Q: What does vdW-DF give for a neutral Pt vacancy in VPt2S4Te2 (P-1) (36-atom cell)?
A: The N(E) within ~0.4 eV of E$_{F}$ is 0.438 states/eV per atom, the spin polarization near E$_{F}$ is 32.83 %, the total magnetization of the cell is 1.652 μ_B and the maximum local spin moment is 1.340 μ_B.

Q: What does r2SCAN+D3(BJ)-ATM give for a neutral Pt-on-Mo antisite in Ti3Mo2Pt (P4/mmm) (24-atom cell)?
A: The N(E) within ~0.4 eV of E$_{F}$ is 0.775 states/eV per atom.

Q: What does OFR2 give for a neutral Se vacancy in cubic Cu$_{3}$PSe$_{4}$ (P$\bar{4}$3m, No. 215) (supercell size: 32 atoms)?
A: The N(E) within ~0.4 eV of E$_{F}$ is 0.328 states/eV per atom.

Q: What does PBEsol give for a Rh-on-Ir substitution in tetragonal Ir$_{2}$CuZn$_{5}$ (I4/mmm, No. 139) (sublattice concentration 1/8)?
A: The N(E) within ~0.4 eV of E$_{F}$ is 0.341 states/eV per atom.

Q: What does HSE06 give for As substituting for Si (6-fold site) in Nb10Si7 (P-31m) (1 in 14)?
A: The N(E) within ~0.4 eV of E$_{F}$ is 0.396 states/eV per atom.

Q: What does PBEsol give for a La-on-Eu substitution in melilite-type Eu$_{2}$MgSi$_{2}$O$_{7}$ (sublattice concentration 1/8)?
A: The N(E) within ~0.4 eV of E$_{F}$ is 0.541 states/eV per atom, the spin polarization near E$_{F}$ is 60.49 %, the total magnetization of the cell is 49.45 μ_B and the maximum local spin moment is 6.795 μ_B.

Q: What does PBEsol give for a neutral Cu vacancy (next to 1 Ag, 3 Au, 2 Cu and 4 Sn) in monoclinic AgAu$_{3}$Cu$_{2}$Sn$_{2}$ (Pm, No. 6) (supercell size: 32 atoms)?
A: The N(E) within ~0.4 eV of E$_{F}$ is 0.335 states/eV per atom.

Task: estimate the r2SCAN+SOC result for cubic TiAs (P2$_{1}$3, No. 198).
Answer: N(E) within ~0.4 eV of E$_{F}$ 0.474 states/eV per atom